Calculated properties

compound, system, method, remark, result
an isolated pair of neutral Si and Lu atoms, "lowest electronic state found, classical scattering by the repulsive part of the potential, by centre-of-mass energy", scalar-relativistic LDA, not checked against measurements, momentum-transfer cross section (at 100 eV) 3.87 Å²; momentum-transfer cross section (at 300 eV) 2.36 Å²; momentum-transfer cross section (at 1000 eV) 1.21 Å²; momentum-transfer cross section (at 3000 eV) 0.618 Å²
amorphous 5:1:6 indium-gallium-zinc oxide, "In atom (bonded to 4 O; 3.42 Å from the defect) at interstitial H (charge -1; as H on metal; nearest metals Zn at 1.9 Å, In at 2.0 Å, In at 2.2 Å, Zn at 3.2 Å and Ga at 3.3 Å)", HSE06 on r²SCAN geometries, "such values missed their lab check, which had only other elements; a learned potential made the glass; usually not the lowest form at this charge", quadrupole coupling C_Q of ¹¹⁵In 158 MHz